Simulation summary

r²SCAN gives O8Si2SnTi (space group Pm, monoclinic) (remark: doubtful: it includes the strain energy of another functional's geometry) an excess enthalpy over a mechanical mixture of Pmn21 SnSiO4 and Pmn21 TiSiO4 of 7.547 meV atom⁻¹.